| compound | symmetry | system | functional | remark | result |
|---|---|---|---|---|---|
| InGaZnO4 | P2/m, #10 | Sn_Ga-V_Zn complex, Ga and Zn ordered in rows, charge 0, spin 1/2, about C1 symmetry, nucleus: In with 6 O at 2.13 to 2.21 Å, 2.2 Å from the atom with the most spin | DD-PBE0 on HSE06 geometries | this charge is never the stable one | ¹¹⁵In nuclear quadrupole coupling constant 145 MHz; Voronoi atomic spin population ρ -0.006 electrons |
| cubic In2O3 | - | Ti_In-V_In complex, charge -1, spin 1/2, on the In site with 6 O at a mean 2.18 Å and the In site with 6 O at a mean 2.19 Å, about C1 symmetry, nucleus: In with 6 O at 2.13 to 2.23 Å, 4.7 Å from the atom with the most spin | PBEsol on HSE06 geometries | this charge is never the stable one; the sign means little, as η is near 1 | ¹¹⁵In nuclear quadrupole coupling constant -108 MHz |